DFT results

At the r²SCAN+rVV10 level, a shorted capacitor of polar (Pca21) Hf0.5Zr0.5O2 (001) between RuAl(110) electrodes (8 cation planes thick, ordered alloy, CsCl-type RuAl strained to fit the film, abrupt single-domain model, polarization counted from cubic fluorite, with 1 O added for each outermost cation at its top interface, polarized away from the top interface, at the interface that the polarization points toward) (remark: not checked against measurements; an electrode reconstructed; the film reconstructed here) shows an areal density of Zr(film)–Al(electrode) contacts of 6.3 per nm², a minimum d(Zr–Al) across the interface (film Zr, electrode Al) of 2.81 Å, an average Zr(film)–Al(electrode) bond length of 3.04 Å, an areal density of Hf(film)–Al(electrode) contacts of 6.3 per nm², a minimum d(Hf–Al) across the interface (film Hf, electrode Al) of 2.82 Å and an average Hf(film)–Al(electrode) bond length of 3.20 Å.